MnCd15Sn16As24P8 in P1 | a learned potential, quasi-harmonic to first order, on a structure that the potential relaxed and DFT didn't | mean linear thermal expansion at 300 K by a learned potential 4.6 10⁻⁶/K | mean linear thermal expansion from 300 to 1000 K by a learned potential 5.1 10⁻⁶/K | mean Grüneisen parameter at 300 K by a learned potential 0.60 | thermal pressure coefficient at 300 K by a learned potential 0.86 MPa/K